Simulation summary

compound & method & remark & result \\
\hline
the reaction CH3CHCH2* → CH3CHCH* + H* on Si-terminated C54-TiSi2(111) & harmonic transition-state theory on RPBE//rev-vdW-DF2 & the reactant is unbound in this method, so this means little & log10(kf/s⁻¹) at 200 °C 5.5; log10(kf/s⁻¹) at 300 °C 6.9; log10(kf/s⁻¹) at 400 °C 7.8 \\
reaction RuH* + H* → Ru* + H2* on Ru/Si-terminated CsCl-type RuSi(110) & harmonic transition-state theory on optB88-vdW//rev-vdW-DF2 & the same calculation in rev-vdW-DF2 missed its lab check on barriers; a lower path, on which other bonds change too, may exist & log10 of the forward rate constant in s⁻¹ at 200 °C, per site at unit coverages -2.2; log10 of the forward rate constant in s⁻¹ at 300 °C, per site at unit coverages 0.3; log10 of the forward rate constant in s⁻¹ at 400 °C, per site at unit coverages 2.1; common logarithm of the rate constant of the back reaction in s⁻¹ per site, at 300 °C and unit coverages 3.8 \\
reaction SiBr2Cl* → SiBr2* + Cl* on Si-terminated ZrSi2(021) (axes c < a < b) & harmonic transition-state theory on rev-vdW-DF2 & this method missed its lab check on barriers; the saddle has no imaginary mode on a rigid slab; the surface itself rearranges & log10(kf/s⁻¹) at 200 °C 7.8; log10(kf/s⁻¹) at 300 °C 8.6; log10(kf/s⁻¹) at 400 °C 9.2; common logarithm of the rate constant of the back reaction in s⁻¹ per site, at 300 °C and unit coverages 2.3 \\
surface step CH3CH(CH)NC(CH3)NCH(CH3)CH3* + O* → CH3CH(CH)NC(CH3)NCH(CH2)CH3* + OH* on the (0001) face of cobalt & harmonic transition-state theory on rev-vdW-DF2 & this method missed its lab check on barriers & log10 of the forward rate constant in s⁻¹ at 200 °C, per site at unit coverages -0.1; log10 of the forward rate constant in s⁻¹ at 300 °C, per site at unit coverages 2.1; log10 of the forward rate constant in s⁻¹ at 400 °C, per site at unit coverages 3.6; common logarithm of the rate constant of the back reaction in s⁻¹ per site, at 300 °C and unit coverages 4.1 \\
breakdown of Al(CH3)F2 already adsorbed on molybdenum (321) into AlF2* and CH3* & harmonic transition-state theory on r2SCAN+rVV10//rev-vdW-DF2 & the same calculation in rev-vdW-DF2 missed its lab check on barriers & log10(kf/s⁻¹) at 200 °C 11.9; log10(kf/s⁻¹) at 300 °C 12.0; log10(kf/s⁻¹) at 400 °C 12.1; common logarithm of the rate constant of the back reaction in s⁻¹ per site, at 300 °C and unit coverages 6.6; reactive sticking coefficient at 300 °C (log10) 0.0 \\
surface reaction CH2NC* → CHNC* + H* on the Si-terminated IrSi(011) surface (axes b < a < c) & harmonic transition-state theory on RPBE//rev-vdW-DF2 & - & log10(kf/s⁻¹) at 200 °C 2.1; log10(kf/s⁻¹) at 300 °C 3.9; log10(kf/s⁻¹) at 400 °C 5.3; common logarithm of the rate constant of the back reaction in s⁻¹ per site, at 300 °C and unit coverages 8.4 \\
cleavage of chlorine from surface-bound SiCl3I, with SiCl2I and Cl both staying adsorbed, on tetragonal MoSi2(112) terminated by silicon & harmonic transition-state theory on r2SCAN+rVV10//rev-vdW-DF2 & the same calculation in rev-vdW-DF2 missed its lab check on barriers & log10(kf/s⁻¹) at 200 °C 4.0; log10(kf/s⁻¹) at 300 °C 5.6; log10(kf/s⁻¹) at 400 °C 6.8; common logarithm of the rate constant of the back reaction in s⁻¹ per site, at 300 °C and unit coverages -8.6; reactive sticking coefficient at 300 °C (log10) -6.8 \\
the reaction CH2N* → CH2* + N* on Si-terminated PtSi(011) (axes b < a < c) & harmonic transition-state theory on r2SCAN+rVV10//rev-vdW-DF2 & the same calculation in rev-vdW-DF2 missed its lab check on barriers; the surface itself rearranges; a much lower path may exist & log10(kf/s⁻¹) at 200 °C -12.8; log10(kf/s⁻¹) at 300 °C -8.5; log10(kf/s⁻¹) at 400 °C -5.4 \\
surface reaction NH3(ads) + O(ads) → NH2(ads) + OH(ads) on Al/Rh-terminated RhAl(110) & harmonic transition-state theory on rev-vdW-DF2 & this method missed its lab check on barriers & log10 of the forward rate constant in s⁻¹ at 200 °C, per site at unit coverages 4.6; log10 of the forward rate constant in s⁻¹ at 300 °C, per site at unit coverages 5.8; log10 of the forward rate constant in s⁻¹ at 400 °C, per site at unit coverages 6.8; common logarithm of the rate constant of the back reaction in s⁻¹ per site, at 300 °C and unit coverages 8.5 \\
the reaction CHCHC* → C2H2* + C* on Ni/Si-terminated NiSi(111) & harmonic transition-state theory on optB88-vdW//rev-vdW-DF2 & the same calculation in rev-vdW-DF2 missed its lab check on barriers; the surface itself rearranges; a much lower path may exist & log10(kf/s⁻¹) at 200 °C -5.6; log10(kf/s⁻¹) at 300 °C -2.3; log10(kf/s⁻¹) at 400 °C 0.0; common logarithm of the rate constant of the back reaction in s⁻¹ per site, at 300 °C and unit coverages 0.3 \\
the reaction CH3NH2* → CH3NH* + H* on Al/Co-terminated CoAl(110) & harmonic transition-state theory on r2SCAN+rVV10//rev-vdW-DF2 & the same calculation in rev-vdW-DF2 missed its lab check on barriers; the slab's lower magnetic state isn't used & log10(kf/s⁻¹) at 200 °C 4.4; log10(kf/s⁻¹) at 300 °C 5.9; log10(kf/s⁻¹) at 400 °C 6.9; common logarithm of the rate constant of the back reaction in s⁻¹ per site, at 300 °C and unit coverages 1.0; reactive sticking coefficient at 300 °C (log10) -0.5 \\
the reaction WCl5* + B* → WCl4* + BCl* on W(110) & harmonic transition-state theory on optB88-vdW//rev-vdW-DF2 & the same calculation in rev-vdW-DF2 missed its lab check on barriers; the barrier may be far too high, as the path may not begin at the reactant's lowest pose; only an estimate, as no saddle converged & log10 of the forward rate constant in s⁻¹ at 200 °C, per site at unit coverages 6.5; log10 of the forward rate constant in s⁻¹ at 300 °C, per site at unit coverages 7.4; log10 of the forward rate constant in s⁻¹ at 400 °C, per site at unit coverages 8.1; common logarithm of the rate constant of the back reaction in s⁻¹ per site, at 300 °C and unit coverages 3.9 \\